Calculated properties

At the r2SCAN level, Fe2SiW (P4/mmm) (remark: With all its spins parallel, the crystal lies 108 meV per spin above this order in r2SCAN, which is far less than in the model. So its spins don't follow the model, and none of these values can be relied on) shows a Néel temperature TN of 843 K, a molecular-field ordering temperature of 1130 K, a ΘCW of -720 K, a spin-wave bandwidth of 458 meV and a max. magnon speed of 85 km s⁻¹.